Simulation summary

compound & space group & functional & remark & energy relative to the ordered I-42m structure [meV/atom] \\
\hline
Mg2SnSiN4 & I-4 & PBEsol+D3(BJ) & doubtful: it includes the strain energy of another functional's geometry & -23.99 \\
NaZn2AlSe4 & Ama2 & N12 & - & 56.36 \\
copper cadmium germanium sulfide (Cu2CdGeS4) & C2 & DFT (r2SCAN) & - & 15.59 \\
Cd3HgTe4 & Amm2 & DFT-LDA & doubtful: it includes the strain energy of another functional's geometry & 0.186 \\
NaMg2InSe4 & Aem2 & hybrid DFT (HSE06) & doubtful: it includes the strain energy of another functional's geometry & 22.90 \\
ZnIn2SnP4 & Amm2 & vdW-DF2 & doubtful: it includes the strain energy of another functional's geometry & 21.94 \\
Li2HgSiSe4 & Ama2 & PBEsol+D3(BJ) & doubtful: it includes the strain energy of another functional's geometry & 11.02 \\
Hg3ZnTe4 & Amm2 & DFT (PBEsol) & - & 8.548 \\
MgAg2GeTe4 & P1 & PBEsol+D3 & doubtful: it includes the strain energy of another functional's geometry & 1.604 \\
Ir6SnGe & P4_2/mcm & DFT-LDA & doubtful: it includes the strain energy of another functional's geometry & 14.90 \\
AgCd2GaO4 & C2 & MACE-MPA-0 (machine-learned potential) & - & 23.30 \\
Cu2InGaTe4 & Amm2 & optB88-vdW+U & doubtful: it includes the strain energy of another functional's geometry & 7.677 \\
BeAg2SnTe4 & C2 & r2SCAN-L & doubtful: it includes the strain energy of another functional's geometry & -36.38 \\
AgCuAl2Se4 & Pmm2 & PET-OMAD-S (machine-learned potential) & - & -1.045 \\
Cu2MgCl4 & C2 & BEEF-vdW & - & 0.485 \\
MgGa2SnN4 & Amm2 & vdW-DF & doubtful: it includes the strain energy of another functional's geometry & 55.96 \\